Calculated properties

Si(001)-2×1 surface without adsorbates, band of the bend of SiH bonded to two Cl and Ge (the higher in wavenumber of 2 such; one mode per cell) at the reacting site after the step SiH2Cl2(g) → SiHCl2* + H* (at the two atoms of one dimer (bare Si and bare Ge)), simulation cell of 2.4 nm²
functional: rev-vdW-DF2
remark: the product may have lower forms
ω_harm: 745 1/cm

amorphous SiO2 with 4.1 OH per nm², band of the O-H stretch of hydrogen-bonded OH bonded to Si (the 3rd highest in wavenumber of 3 such; one mode per cell) at the reacting site after the step O-H* + SiMe3(NMe2) → O-SiMe2(NMe2)* + CH4, 1.5 nm² cell
functional: PBEsol
remark: such values missed their lab check in r2SCAN+rVV10; one small patch, and a learned potential made the glass; the product may have lower forms
ω_harm: 1577 1/cm